DFT results

Within DFT (r2SCAN), substitutional Sc at the Σ5(210)[001] symmetric tilt grain boundary in fcc Cu (one Sc atom per 0.14 nm² of boundary, pulled along its normal at 0 K with the lateral lattice held, 30-site bicrystal 3.6 Å across at its narrowest with boundaries 12 Å apart) (remark: a rearranged structure's, as it gave way in part first, so it may depend much on the loading steps) is found to have a mean lateral stress σ_lat at the normal-stress peak, tension positive of 9.6 GPa and a shear component of the traction on the boundary plane at the maximum normal stress of 0.0 GPa.